Calculated properties

With r²SCAN+U, we obtain for Na4Co3PaO8 (space group C2/m, monoclinic) a net spin moment μS from a spin-orbit calculation of 2.00 μB per formula unit.
Calculations on NaLaPd2In4 (space group Amm2) with r2SCAN yield an intensity reflection coefficient at 450 nm of 54 %, an intensity reflection coefficient at 550 nm of 53 %, an intensity reflection coefficient at 633 nm of 54 % and an intensity reflection coefficient at 650 nm of 55 %.
Calculations on GeO2N (space group Pm, monoclinic) with r²SCAN+rVV10 yield a N 2p orbital occupancy per atom of 3.0 and a centre of gravity of the occupied N 2p states with respect to the top of the valence band of -3.83 eV.
With r2SCAN, we obtain for In3AlO6 (space group R-3) a bulk elastic modulus of 181 GPa.
Calculations on FePt2Au (space group R-3m) with r2SCAN yield a magnetic moment of 0.00 Bohr magnetons per atom.
Calculations on La3Ni2Sn4 (space group C2/m, monoclinic) with r2SCAN (remark: metallic, and in good metals electrons carry most of the heat) yield a Pugh ratio (K/G) of 2.32, a longitudinal sound velocity of 3.91 km/s, a speed of sound (transverse waves) of 2.05 km/s, an average sound velocity of 2.29 km/s, a Debye temperature TD of 232 K and a minimum lattice thermal conductivity of 0.52 W/m·K.
Calculations on SrAu12 (space group I4/mmm, tetragonal) with r2SCAN yield a volume-normalized absorption cross section of a small nanosphere in water (400–700 nm) of 27 μm²/μm³ and a volume-normalized absorption cross section of a small nanosphere in water (700–1350 nm) of 3.6 μm²/μm³.
Calculations on MgZr5 (space group Cmmm, orthorhombic) with r2SCAN yield a number of electrons outside the atoms per formula unit of 0.12.